Calculated properties

| Crystal | Symmetry | Case | Theory | Remark | Result |
|---|---|---|---|---|---|
| amorphous In-Zn oxide (In:Zn = 1:1) | - | In atom (bonded to 6 O; 3.43 Å from the defect) at interstitial H (charge -1; as a hydroxyl; nearest metals Zn at 2.5 Å, Zn at 2.5 Å, Zn at 2.6 Å, In at 2.6 Å and In at 2.6 Å) | r²SCAN | such values missed their lab check, which had only other elements; a learned potential made the glass; metals trap two of the electrons, and in HSE06 such forms are almost never as stable as charge +1; the sign means little, as η is near 1 | quadrupole coupling constant C_Q of ¹¹⁵In -157 MHz; asymmetry parameter η of the electric field gradient tensor 0.92 |
| clean ruthenium (0001) surface | - | reaction Mo(MeCp)(CO)2(NO) → Mo(MeCp)(CO)(NO)* + CO* (Mo(MeCp)(CO)2(NO) = dicarbonyl(methylcyclopentadienyl)(nitrosyl)molybdenum), 1.01 nm² cell | r2SCAN+rVV10 | a structure isn't fully relaxed | Mo–C separation at the saddle point for the bond that breaks 2.66 angstrom; lower limit on the imaginary-mode wavenumber at the TS 101 cm^-1; zero-point energy difference between the transition state and the separated reactants -0.06 eV |
| the gas-phase dissociative ionization e⁻ + P2H4 → PH2⁺ + PH2 + 2 e⁻ | - | parent molecule: diphosphane | B2GP-PLYP-D3(BJ)//ωB97X-D3(BJ) | not checked against measurements | thermodynamic energy threshold E_thr at 0 K 12.14 eV |
| amorphous InGaZnO_x (In/Ga/Zn molar ratio 4/2/3) | - | Ga atom (bonded to 4 O at 1.82 to 1.85 Å), defect-free, quenched sample 2 | r2SCAN with semicore states | such values missed their lab check; a learned potential made the glass | C_Q(⁷¹Ga) 7.4 MHz |
| NiSi | Pnma | MnP-type structure, axes b < a < c, in shear on (101) along [010], other stresses relaxed | RPBE | not checked against measurements; not well converged with the k-mesh, so an early peak may not be real | engineering shear strain γ at the ideal shear strength 11.4 % |
| amorphous SiO₂ with 4.1 OH/nm² | - | reaction O-[C3H9Si]* + HfCp2Me2 → O-Hf(C5H5)2Me* + [C3H9Si]Me (HfCp2Me2 = bis(cyclopentadienyl)dimethylhafnium) at a full inhibitor layer of (dimethylamino)trimethylsilane (bound by SiMe3(NMe2) + H* → SiC3H9* + C2H7N; 2.8 per nm²), 1.45 nm² cell, gas at 10 Pa | transition-state theory on ωB97M-V//r2SCAN+rVV10 | not checked against measurements; a higher saddle may lie on the way; from a constrained structure, not a true saddle; one patch of a glass that a learned potential made; the slab has a lower form; with estimated vibrations | lg(k/s⁻¹) for the reaction starting from the adsorbed state, 250 °C -16.3 |
| InGaZnO₄ quenched into the amorphous state at 3 K ps⁻¹ | - | In atom (bonded to 6 O; 3.60 Å from the defect) at interstitial H (charge +1; as a hydroxyl; nearest metals Ga at 2.3 Å, Ga at 2.7 Å, In at 2.8 Å, Zn at 2.9 Å and In at 3.0 Å) | HSE06 on r2SCAN geometries | such values missed their lab check, which had only other elements; a learned potential made the glass; includes a lasting rearrangement of the glass | quadrupole coupling constant C_Q of ¹¹⁵In 213 MHz |
| decomposition of chemisorbed or physisorbed CH₃N(CH)CH₂ to surface-bound CH₃N(CH)CH and H on Al/Rh-terminated RhAl(110) | - | - | harmonic transition-state theory on optB88-vdW//rev-vdW-DF2 | the same calculation in rev-vdW-DF2 missed its lab check on barriers | 200 °C forward rate constant, log10(k/s⁻¹) 5.3; 300 °C forward rate constant, log10(k/s⁻¹) 6.6; 400 °C forward rate constant, log10(k/s⁻¹) 7.5; log10 k_b (s⁻¹ per site, unit coverages) at 300 °C 8.5 |
| ZrNiGa | P-62m | - | r²SCAN | - | lattice parameter a 6.846 angstrom; lattice parameter c 3.447 angstrom |
| clean tungsten (110) surface | - | reaction HCOOH → CHO2* + H* (by C-H scission), 1.13 nm² cell, gas at 10 Pa | transition-state theory on r2SCAN+rVV10 | this method missed its lab check on sticking probabilities | log10 of the site-normalized net reaction rate in s⁻¹ at 150 °C, with competing channels neglected 4.6; log10 of the site-normalized net reaction rate in s⁻¹ at 250 °C, with competing channels neglected 4.5; log10 of the site-normalized net reaction rate in s⁻¹ at 350 °C, with competing channels neglected 4.5; log10 of the site-normalized net reaction rate in s⁻¹ at 450 °C, with competing channels neglected 4.5 |
| adsorbate-free Ir(111) | - | surface Ir atom (bonded to 9 Ir, and to Si of the adsorbate; level with the adsorbate-free surface's top heavy atom; one of 2 alike) beside reacted SiBr4 (split into Br2Si (on Ir) and 2 × Br (on Ir)), coverage 0.98 per nm² | r2SCAN ΔSCF on r2SCAN+rVV10 geometries | its lab check passed, but had no case like this; other products may be lower | Ir 4f7/2 binding energy (referenced to the Fermi level, calibrated to one measured line) 60.41 eV; binding energy offset of the iridium 4f7/2 photoemission peak from the substrate's own peak -0.40 eV; initial-state part of BE(Ir 4f7/2) − BE(substrate Ir 4f7/2) -0.54 eV; final-state (screening) contribution to the Ir 4f7/2 binding energy shift from the substrate line 0.14 eV |
| Cu ad-cluster of 5 atoms on Ta(110) | - | lowest flat-lying form | r2SCAN+rVV10 | - | minimum intra-cluster Cu-Cu bond length 2.56 angstrom; minimum distance to surface Ta atoms 2.49 angstrom; cluster net charge from Bader analysis -1.95 e; net spin magnetization of the cluster by Hirshfeld partitioning 0.0 μ_B; adhesion energy from a single-point free-cluster reference at the supported geometry (positive if bound) 13.51 eV |
| initially clean anatase TiO₂(101) after adsorption of 5.2 HCl/nm² | - | 1.16 nm² cell | rev-vdW-DF2//r2SCAN+rVV10 | - | ΔE_vac vs. the unmodified surface (referenced to the potential deep in the slab) 0.68 eV |
| Si0.5Ge0.5(100)-(2×1), with one H on each dimer atom | - | C atom (in C2H5; bonded to 3 H and C) of reacted C2H4 (turned into C2H5 (with H from the slab, on Si)), coverage 0.82 per nm² | r2SCAN on r2SCAN+rVV10 geometries | one random arrangement of the alloy; other products may be lower | Q_Bader of C (ground state) -0.03 e; net Bader charge of the core-ionized carbon atom, core-hole charge included -1.11 e; extra electrons in the adsorbate's Bader volumes with the core hole relative to the ground state (overestimate of charge transfer) 0.19 |
| nitrogen substituting for oxygen in amorphous indium gallium oxide with In:Ga = 1:1 | - | at an O site originally bonded to Ga at 1.89 Å, Ga at 1.92 Å, In at 2.16 Å, Ga at 2.20 Å | HSE06 (relaxed in HSE06) | a learned potential made the glass; not checked against measurements, and a related check on crystals missed; one site in one model; includes a lasting rearrangement of the glass | (+/0) CTL below the CBM 0.81 eV; (+/-) CTL above the VBM 1.85 eV; (+/0) CTL above the VBM 2.03 eV |
| clean GaN(10-10) | - | neutral Y atom on Ga's site, 1.32 nm² cell | r2SCAN+rVV10 | this method missed its lab check | segregation energy from the sixth atomic layer to the top atomic layer, negative if favourable -1.61 eV; E(layer 2) − E(layer 6) -0.28 eV; ΔE_seg from layer 6 to layer 3, negative when the atom prefers layer 3 -0.33 eV; E_seg, 6th → 4th layer (negative if favorable) -0.04 eV |